At the ωB97X-D3(BJ) level, the product complex of the gas-phase ligand exchange MoO2(acac)2 + AlCl3 → MoO2(acac)Cl + Al(acac)Cl2 (singlet; acac: acetylacetonate) shows an entropy change from the isolated reactants at 298 K and 1 bar of -187.6 J/(mol K), a r_Mo–Cl (extra reactant–reactant bond) of 2.79 Å, an order of the additional molybdenum-chlorine bond between the two reacting species from Mayer analysis of 0.42, a r_O–Al (extra reactant–reactant bond) of 1.93 Å, an order of the additional oxygen-aluminum bond between the two reacting species from Mayer analysis of 0.55 and a total Hirshfeld charge of the reactant 1 fragment of 0.28 e.
At the ωB97X-D3(BJ) level, the product complex of the gas-phase protolysis Ru(C2H5)Cp(CO)2 + PH3 → Ru(C2H5)(PH2)(CO)2 + CpH (singlet state) shows an entropy change from the isolated reactants at 298 K and 1 bar of -162.6 J/(mol K) and a total Hirshfeld charge of the reactant 1 fragment of 0.14 e.
According to ωB97X-D3(BJ), the product complex of the gas-phase abstraction Ti(CH3)Cl3 + OH → Ti(CH2)Cl3 + H2O (doublet) has an entropy change from the isolated reactants at 298 K and 1 bar of -125.8 J/(mol K), a r_Ti–O (extra reactant–reactant bond) of 2.29 Å, an order of the additional titanium-oxygen bond between the two reacting species from Mayer analysis of 0.34, a total Hirshfeld charge of the reactant 1 fragment of 0.00 e and a net spin population on the first reactant fragment of 1.00.
At the ωB97X-D3(BJ) level, the gas-phase complex formed between In(CH3)3 and HN(CH3)2 before protolysis releases CH4 and leaves In(N(CH3)2)(CH3)2 (singlet state) shows an entropy change from the isolated reactants at 298 K and 1 bar of -170.3 J/(mol K) and a total Hirshfeld charge of the reactant 1 fragment of -0.25 e.
According to ωB97X-D3(BJ), the reactant complex of the gas-phase protolysis IrCl3 + HN(CH3)2 → Ir(N(CH3)2)Cl2 + HCl (triplet) has an entropy change from the isolated reactants at 298 K and 1 bar of -172.8 J/(mol K), a total Hirshfeld charge of the reactant 1 fragment of -0.33 e and a net spin population on the first reactant fragment of 1.96.
According to ωB97X-D3(BJ), the encounter complex for gas-phase conversion of GaH2(CH3) and AlH3 into GaH3 and AlH2(CH3) by ligand exchange (singlet state) has an entropy change from the isolated reactants at 298 K and 1 bar of -150.0 J/(mol K), a r_Ga–Al (extra reactant–reactant bond) of 2.58 Å, an order of the additional gallium-aluminum bond between the two reacting species from Mayer analysis of 0.36, a r_H–Al (extra reactant–reactant bond) of 1.73 Å, an order of the additional hydrogen-aluminum bond between the two reacting species from Mayer analysis of 0.50 and a total Hirshfeld charge of the reactant 1 fragment of 0.04 e.
At the ωB97X-D3(BJ) level, the reactant complex for gas-phase abstraction from Ta(CH3)3Cl2 by CH3 to give Ta(CH3)3Cl and CH3Cl (doublet state) shows an entropy change from the isolated reactants at 298 K and 1 bar of -124.3 J/(mol K), a r_Ta–C (extra reactant–reactant bond) of 3.05 Å, an order of the additional tantalum-carbon bond between the two reacting species from Mayer analysis of 0.24, a total Hirshfeld charge of the reactant 1 fragment of -0.10 e and a net spin population on the first reactant fragment of 0.14.
At the ωB97X-D3(BJ) level, the pre-reaction complex of the gas-phase protolysis Ti(NH2)2I2 + NH3 → Ti(NH2)3I + HI (singlet state) shows an entropy change from the isolated reactants at 298 K and 1 bar of -152.4 J/(mol K) and a total Hirshfeld charge of the reactant 1 fragment of -0.23 e.
According to ωB97X-D3(BJ), the reactant complex (RC) of the oxidative addition Ru(CH2CHCH2)2(g) + CH3CH2I(g) → Ru(CH2CHCH2)2(C2H5)I(g) (singlet state) has an entropy change from the isolated reactants at 298 K and 1 bar of -170.4 J/(mol K) and a total Hirshfeld charge of the reactant 1 fragment of -0.18 e.
According to ωB97X-D3(BJ), the reactant complex of the gas-phase protolysis WO2Cl2 + H2O2 → WO2(OOH)Cl + HCl (singlet) has an entropy change from the isolated reactants at 298 K and 1 bar of -156.4 J/(mol K) and a total Hirshfeld charge of the reactant 1 fragment of -0.10 e.
According to ωB97X-D3(BJ), the encounter complex for gas-phase conversion of PtF6 and SiH2Cl2 into PtHF5 and SiHCl2F by ligand exchange (triplet electronic state) has an entropy change from the isolated reactants at 298 K and 1 bar of -120.3 J/(mol K), a total Hirshfeld charge of the reactant 1 fragment of 0.04 e and a net spin population on the first reactant fragment of 1.99.
At the ωB97X-D3(BJ) level, the product complex of the gas-phase ligand exchange ScBr3 + Al(N(CH3)2)3 → Sc(N(CH3)2)Br2 + Al(N(CH3)2)2Br (singlet state) shows an entropy change from the isolated reactants at 298 K and 1 bar of -197.3 J/(mol K), a r_Sc–N (extra reactant–reactant bond) of 2.13 Å, an order of the additional scandium-nitrogen bond between the two reacting species from Mayer analysis of 0.61 and a total Hirshfeld charge of the reactant 1 fragment of -0.23 e.